DFT results

[r2SCAN] WC contact on InGaAs₂(110): specific interfacial energy = 2.43 J/m²
[r2SCAN] Zr contact on Ge(111): specific interfacial energy = -2.19 J/m²
[r2SCAN] Lu contact on Si(110): specific interfacial energy = -1.47 J/m²
[r2SCAN] Ta contact on Cd₂SeTe(001): specific interfacial energy = 0.328 J/m²
[r2SCAN] RuO₂ contact on Ge(001): specific interfacial energy = -1.10 J/m²
[r2SCAN] YAs contact on InAlP₂(001): specific interfacial energy = -0.269 J/m²
[r2SCAN] PdCoO₂ contact on GaAs(001): specific interfacial energy = -1.75 J/m²
[r2SCAN] Al on CdSe(10-10): specific interfacial energy = 0.564 J/m²